Ag2 Mg6 Ni1 (P-62m) by DFT-r2SCAN => unscreened Drude plasma energy 5.77 eV, smallest eigenvalue of the unscreened plasma frequency tensor 5.01 eV, position of the lowest plasmon resonance 10.51 eV, quasi-static Q_LSPR (−ε1/ε2) at 633 nm 0.83, solar energy absorption of an opaque layer 21 %, T_lum (film thickness 10 nm) 20 %
La1 Pd1 Pt1 Si1 (P4/nmm) by DFT-r2SCAN => unscreened Drude plasma energy 4.46 eV, smallest eigenvalue of the unscreened plasma frequency tensor 4.26 eV, position of the lowest plasmon resonance 12.38 eV, solar energy absorption of an opaque layer 48 %, T_lum (film thickness 10 nm) 31 %, width of the hyperbolic region 0.00 eV
Pd1 Rh1 Te1 (Pnma) by DFT-r2SCAN => unscreened Drude plasma energy 3.91 eV, smallest eigenvalue of the unscreened plasma frequency tensor 3.33 eV, position of the lowest plasmon resonance 16.49 eV, quasi-static Q_LSPR (−ε1/ε2) at 633 nm 0.13, solar energy absorption of an opaque layer 41 %, T_lum (film thickness 10 nm) 25 %
Ni1 Pd1 V2 (P4/mmm) by DFT-r2SCAN => unscreened Drude plasma energy 4.41 eV, smallest eigenvalue of the unscreened plasma frequency tensor 4.06 eV, position of the lowest plasmon resonance 11.45 eV, solar energy absorption of an opaque layer 38 %, T_lum (film thickness 10 nm) 15 %, width of the hyperbolic region 0.00 eV
Au2 Bi2 Sr3 (C2/m) by r²SCAN+rVV10 => unscreened Drude plasma energy 3.24 eV, smallest eigenvalue of the unscreened plasma frequency tensor 1.59 eV, position of the lowest plasmon resonance 10.56 eV, solar energy absorption of an opaque layer 57 %, T_lum (film thickness 10 nm) 35 %, width of the hyperbolic region 0.40 eV
Pd1 Sr2 (Pnma) by DFT-r2SCAN => unscreened Drude plasma energy 2.18 eV, smallest eigenvalue of the unscreened plasma frequency tensor 2.02 eV, position of the lowest plasmon resonance 6.33 eV, quasi-static Q_LSPR (−ε1/ε2) at 633 nm 0.72, solar energy absorption of an opaque layer 43 %, T_lum (film thickness 10 nm) 48 %
Sr4CuAg3 (Pmm2) by DFT-r2SCAN => unscreened Drude plasma energy 4.25 eV, smallest eigenvalue of the unscreened plasma frequency tensor 3.40 eV, position of the lowest plasmon resonance 4.71 eV, width Δ(ħω) of the transparency band above the plasmon 0.00 eV, quasi-static Q_LSPR (−ε1/ε2) at 633 nm 0.84, solar energy absorption of an opaque layer 35 %
Cr8 Ta3 W1 (P3m1) by DFT-r2SCAN => unscreened Drude plasma energy 2.94 eV, position of the lowest plasmon resonance 22.32 eV, solar energy absorption of an opaque layer 39 %, T_lum (film thickness 10 nm) 10 %, width of the hyperbolic region 0.00 eV, mean imaginary part of the interband dielectric function from 800 to 2500 nm 49
Ti2 Zn3 (I4/mmm) by DFT-r2SCAN => unscreened Drude plasma energy 4.58 eV, smallest eigenvalue of the unscreened plasma frequency tensor 2.93 eV, position of the lowest plasmon resonance 14.93 eV, quasi-static Q_LSPR (−ε1/ε2) at 633 nm 0.05, solar energy absorption of an opaque layer 43 %, T_lum (film thickness 10 nm) 27 %
Ca1 Fe3 Ge2 (P6_3/mmc) by DFT-r2SCAN => unscreened Drude plasma energy 4.40 eV, smallest eigenvalue of the unscreened plasma frequency tensor 3.14 eV, position of the lowest plasmon resonance 15.73 eV, quasi-static Q_LSPR (−ε1/ε2) at 633 nm 0.21, solar energy absorption of an opaque layer 44 %, T_lum (film thickness 10 nm) 36 %
In3 Mg2 Sn4 (C2/m) by DFT-r2SCAN => unscreened Drude plasma energy 5.25 eV, smallest eigenvalue of the unscreened plasma frequency tensor 3.52 eV, position of the lowest plasmon resonance 12.23 eV, quasi-static Q_LSPR (−ε1/ε2) at 633 nm 0.61, solar energy absorption of an opaque layer 24 %, T_lum (film thickness 10 nm) 12 %
Ag3 In2 Zn2 (P-1) by DFT-r2SCAN => unscreened Drude plasma energy 7.02 eV, smallest eigenvalue of the unscreened plasma frequency tensor 6.45 eV, position of the lowest plasmon resonance 9.86 eV, quasi-static Q_LSPR (−ε1/ε2) at 633 nm 0.98, solar energy absorption of an opaque layer 21 %, T_lum (film thickness 10 nm) 16 %
Ga6 Mg1 Pt1 (C2/m) by DFT-r2SCAN => unscreened Drude plasma energy 6.03 eV, smallest eigenvalue of the unscreened plasma frequency tensor 5.55 eV, position of the lowest plasmon resonance 13.94 eV, quasi-static Q_LSPR (−ε1/ε2) at 633 nm 0.48, solar energy absorption of an opaque layer 26 %, T_lum (film thickness 10 nm) 14 %
Al2 Hf1 Pt4 Zr1 (P-6m2) by DFT-r2SCAN => unscreened Drude plasma energy 4.20 eV, smallest eigenvalue of the unscreened plasma frequency tensor 2.76 eV, position of the lowest plasmon resonance 14.29 eV, solar energy absorption of an opaque layer 53 %, T_lum (film thickness 10 nm) 37 %, width of the hyperbolic region 0.18 eV
F1 In1 (Pnma) by r²SCAN+rVV10 => unscreened Drude plasma energy 1.85 eV, smallest eigenvalue of the unscreened plasma frequency tensor 1.08 eV, position of the lowest plasmon resonance 0.67 eV, width Δ(ħω) of the transparency band above the plasmon 0.44 eV, solar energy absorption of an opaque layer 71 %, T_lum (film thickness 10 nm) 54 %
Ag5 Ca2 Mg1 (I4/mmm) by DFT-r2SCAN => unscreened Drude plasma energy 5.84 eV, smallest eigenvalue of the unscreened plasma frequency tensor 5.75 eV, position of the lowest plasmon resonance 7.91 eV, quasi-static Q_LSPR (−ε1/ε2) at 633 nm 0.97, solar energy absorption of an opaque layer 26 %, T_lum (film thickness 10 nm) 36 %
In2 La2 Zn3 (C2/m) by DFT-r2SCAN => unscreened Drude plasma energy 3.67 eV, smallest eigenvalue of the unscreened plasma frequency tensor 3.36 eV, position of the lowest plasmon resonance 12.01 eV, quasi-static Q_LSPR (−ε1/ε2) at 633 nm 0.05, solar energy absorption of an opaque layer 42 %, T_lum (film thickness 10 nm) 22 %
Ca3 Cu3 Ge1 (C2/m) by DFT-r2SCAN => unscreened Drude plasma energy 3.17 eV, smallest eigenvalue of the unscreened plasma frequency tensor 1.82 eV, position of the lowest plasmon resonance 11.79 eV, quasi-static Q_LSPR (−ε1/ε2) at 633 nm 0.41, solar energy absorption of an opaque layer 39 %, T_lum (film thickness 10 nm) 38 %
In2 Sn2 Sr1 (I4/mmm) by DFT-r2SCAN => unscreened Drude plasma energy 6.20 eV, smallest eigenvalue of the unscreened plasma frequency tensor 2.44 eV, position of the lowest plasmon resonance 11.48 eV, solar energy absorption of an opaque layer 36 %, T_lum (film thickness 10 nm) 18 %, width of the hyperbolic region 0.86 eV
Au1 Mn1 Pd1 Zn1 (I-4m2) by DFT-r2SCAN => unscreened Drude plasma energy 6.14 eV, smallest eigenvalue of the unscreened plasma frequency tensor 5.62 eV, quasi-static Q_LSPR (−ε1/ε2) at 633 nm 0.46, solar energy absorption of an opaque layer 36 %, T_lum (film thickness 10 nm) 33 %, width of the hyperbolic region 0.00 eV
Au4 Bi3 Ge2 (P-1) by DFT-r2SCAN => unscreened Drude plasma energy 5.52 eV, smallest eigenvalue of the unscreened plasma frequency tensor 4.99 eV, position of the lowest plasmon resonance 11.25 eV, quasi-static Q_LSPR (−ε1/ε2) at 633 nm 0.58, solar energy absorption of an opaque layer 27 %, T_lum (film thickness 10 nm) 14 %
B6 Os8 Y3 (Fmmm) by DFT-r2SCAN => unscreened Drude plasma energy 3.05 eV, smallest eigenvalue of the unscreened plasma frequency tensor 2.76 eV, position of the lowest plasmon resonance 22.32 eV, quasi-static Q_LSPR (−ε1/ε2) at 633 nm 0.30, solar energy absorption of an opaque layer 41 %, T_lum (film thickness 10 nm) 30 %
Fe1 Pd4 Ti1 (Cmmm) by DFT-r2SCAN => unscreened Drude plasma energy 4.85 eV, smallest eigenvalue of the unscreened plasma frequency tensor 3.58 eV, position of the lowest plasmon resonance 9.05 eV, quasi-static Q_LSPR (−ε1/ε2) at 633 nm 0.07, solar energy absorption of an opaque layer 37 %, T_lum (film thickness 10 nm) 16 %
BaTeSe2 (C222) by r²SCAN+rVV10 => unscreened Drude plasma energy 3.52 eV, smallest eigenvalue of the unscreened plasma frequency tensor 0.30 eV, position of the lowest plasmon resonance 11.03 eV, quasi-static Q_LSPR (−ε1/ε2) at 633 nm 0.03, solar energy absorption of an opaque layer 63 %, T_lum (film thickness 10 nm) 57 %